Computed values

NbWAs₂P₂ in Cm, uniaxial strain ε = -1.5% along [001] by r²SCAN => lattice constant a 8.930 Å, lattice constant b 3.347 Å, lattice constant c 7.505 Å, density 8.180 g/cm³, mean distance to the nearest neighbour 2.525 Å, shortest distance from Nb to its first shell of neighbours 2.610 Å
SiGeN₂O in P2₁, (100)-plane biaxial strain: +2% by GLLB-SC => theoretical band gap 5.8 eV